Calculated properties

Within r²SCAN, Ho8Cr7MoO32 (I222) is found to have an E_form of -2.88 eV per atom. Within r2SCAN+rVV10, AgMg2AlS4 (Pmn21) is found to have an E_form of -1.28 eV per atom. Within r²SCAN, ZrWTc2 (Fm-3m) is found to have an E_form of -0.31 eV per atom. SrYScTe₄ (Pnma) was studied in HSE, where its E_form equals -1.68 eV per atom. Nb₂₁S₈ (I4/m) was studied in r2SCAN+rVV10, where its E_form equals -0.70 eV per atom. Within r²SCAN, Ba2SrSeO6 (Fm-3m) is found to have an E_form of -2.33 eV per atom. Sc₈Ti₉PtB₃₆ (R3̄m) was studied in r²SCAN, where its E_form equals -0.94 eV per atom. Within r2SCAN0, Ba₂₄GeSi₇O₄₀ (I4̄m2) is found to have an E_form of -3.14 eV per atom.